compound & symmetry & system & theory & remark & result \\
\hline
pristine iridium (111) substrate & - & O atom (bonded to 3 Ir of the surface) of the adsorbed product of the step RuO4 → RuO3* + O*, coverage 0.98 per nm² & PBEsol ΔSCF on r2SCAN+rVV10 geometries & not checked against measurements; the product may have lower forms & O 1s binding energy shift relative to O bonded to Ru in gas-phase RuO₄ (work function of the adsorbate-free surface added) -3.32 eV \\
one absorbed water molecule (undissociated or split into a hydroxyl pair) in an amorphous oxide with cation ratio In:Ga:Zn = 1:4:1 & - & at a site beside a void where it rests at charge 0 as two hydroxyls, with O bonded to Zn at 2.01 Å, Zn at 2.08 Å, In at 2.17 Å, and O bonded to Ga at 1.98 Å, Ga at 1.98 Å & HISS & a learned potential made the glass; not checked against measurements, and a related check on crystals missed; one site in one model & relative energy of the two-OH form (intact molecule taken as zero) -0.17 eV \\
Al3Hf & I4/mmm & free-standing 1.15 nm diameter [100] nanowire, D022 structure, 24 atoms per repeat, as Al18Hf6 & r2SCAN meta-GGA & not checked against measurements; partly reconstructed from the ideal cut & per-atom excess energy E_exc vs. bulk (0 K) 0.786 eV per atom; energy relative to bulk, normalised to the nominal surface area (T = 0 K) 2.13 J/m^2 \\
a shorted capacitor of polar (Pca21) ZrO2 (001) between W(110) electrodes & - & 8 cation planes thick, bcc W strained to fit the film, abrupt single-domain model, polarization counted from cubic fluorite, with 1/2 O added for each outermost cation at its top interface, polarized away from the top interface & r2SCAN+rVV10 & not checked against measurements; includes any change in the interface's reconstruction & energy relative to the stoichiometric interface (O₂ reference at 0 K, uncorrected) -4.19 eV per O added \\
wurtzite GaN & P63mc & Cd on Ga's site next to In on Ga's site, charge +1, spin 1, about C1 symmetry, nucleus: Ga with 4 N at 1.93 to 1.95 Å, 5.19 Å from the atom with the most spin & r2SCAN on HSE06 geometries & the isotropic part lacks core polarization; in a test radical the isotropic part was over 25% off the all-electron value & Fermi contact term for ⁶⁹Ga -35.5 MHz; axial hyperfine coupling constant b of ⁶⁹Ga (with A∥ = a + 2b) 0.80 MHz \\
β-Si3N4(0001) with 6.0 NH2 and 6.0 NH per nm² & - & band of the twist of NH2 bonded to two Si (mixed with the Mo-N stretch of N bonded to Mo and Si; Si-N stretch of N bonded to Mo and Si; one mode per cell) at the reacting site after the step N-MoF5* + N2H4 → N-MoF4(NHNH2)* + HF (earlier: MoF6 binds at N-H and loses F as HF; one surface proton had also moved), 1.5 nm² cell & rev-vdW-DF2 & such values missed their lab check in r2SCAN+rVV10; the product may have lower forms & ω_harm 1114 1/cm \\
α-Al2O3 & R-3c & Hf on Al's site next to Mg on Al's site, charge -1, spin 1/2, about C3 symmetry, nucleus: O with 4 Al at 1.86 to 1.98 Å, 3.37 Å from the atom with the most spin, mean of 3 alike & PBEsol on HSE06 geometries & - & isotropic part of the ¹⁷O hyperfine tensor -35.1 MHz; ¹⁷O anisotropic HFCC A_aniso (A∥ = A_iso + 2A_aniso) -1.31 MHz; ¹⁷O quadrupole coupling constant 2.12 MHz; ∫(ρ↑ − ρ↓) dV over the atom's Voronoi cell 0.030 electrons \\
gas-phase oxidative addition of H₂S to Ni(CO)₃ to form NiH(SH)(CO)₃ & - & - & PW6B95-D3(BJ)//ωB97X-D3(BJ) & the same calculation in ωB97M-V missed its lab check on transition metals' reaction enthalpies; a species has a lower, rearranged form & ΔrH(298 K) 50.7 kJ mol⁻¹ \\
V_As defect in the vicinity of the interface between HfO₂ and the Ga-terminated (001) surface of GaAs & - & 1.8 Å into the GaAs from interface 1, the upper cation-terminated (001) face of GaAs against HfO2, at a site bonded to 4 Ga & HSE06 hybrid DFT & one site in one model; one charge is only metastable; the defect moves or rebonds away from this site; not converged with the cell's size; this method missed its lab check & (-3/-4) charge transition level above the VBM of GaAs 2.25 eV; EC − Et (-3/-4, GaAs) -1.00 eV; E(-3/-4) − EV, with EV of amorphous HfO₂ 4.42 eV; conduction band minimum of amorphous HfO₂ minus the (-3/-4) charge transition level 1.13 eV \\
Si(100)-(2×1), with one Cl on each dimer atom & - & etch step (*O)2(*SiCl)SiCl + Cl(g) → (*O)2SiCl2 + *SiCl• (Cl• breaking the Si-Si dimer bond; O inserted in two of its back bonds), 1.18 nm² cell & rev-vdW-DF2//r2SCAN+rVV10 & r2SCAN+rVV10 missed its lab check on barriers; a lower path may exist; semilocal DFT tends to lower or remove radicals' barriers; without the halogen atom's spin-orbit coupling & energy of the TS referenced to the separated reactants -0.15 eV \\
gaseous AlH2(NMe2) & - & name: (dimethylamido)dihydridoaluminium & binary-encounter-Bethe (BEB) theory on Hartree-Fock orbitals with an ωB97M-V threshold & this method missed its lab check & maximum total electron-impact ionization cross section 11.6 Å² \\
AlCl₃ on Al/Rh-terminated RhAl(110) in the presence of preadsorbed fluorine (11.9 × 10¹⁴ atoms/cm²) & - & 1.01 nm² cell & RPBE//rev-vdW-DF2 & the same calculation in rev-vdW-DF2 missed its lab check on clean surfaces; the surface itself rearranges; the layer rearranges into a lower form than its reference; an adsorbed state may be short-lived; it may split as it lands; may include a further rebuilding of the surface; it binds differently on the clean surface & change in adsorption energy relative to the clean surface (positive = weaker binding) 1.09 eV \\
Al diffusion along the Σ13 (431)[-111] symmetric tilt grain boundary in fcc Cu & - & - & RPBE & the same calculation in r2SCAN missed its lab check; may depend on the cell's width & Al interstitial/interstitialcy migration energy, [1̄11] direction 1.25 eV; Al interstitial/interstitialcy migration energy, [25̄7] direction 1.25 eV \\
abstraction reaction SiCl(CH₃)₃ + F → SiCl(CH₂)(CH₃)₂ + HF in the gas phase & - & - & PBE0-D3(BJ) on a saddle from the learned potential OrbMol-v2 & not checked against measurements; DFT didn't confirm this saddle & relative electronic energy of the doublet TS (separated reactants = 0) -3.0 kJ mol⁻¹ \\
stibnite antimony sulfide & Pnma & Mo_{Sb} defect, on the 4c site with 5 S neighbours at a mean 2.70 Å, with the pure elements as reservoirs & HSE06 hybrid DFT & a hybrid suits this metal reservoir poorly; not checked against measurements & formation energy at the VBM for charge state -2 2.57 eV \\
reactant-complex minimum on the gas-phase potential energy surface for the protolysis RuCl₄ + (CH₃)₃CNH₂ → Ru((CH₃)₃CNH)Cl₃ + HCl & - & singlet & ωB97X-D3(BJ) & spin-contaminated & Hirshfeld charge of the first reactant fragment -0.23 e; magnitude of the net spin population on the first reactant's atoms 0.01 \\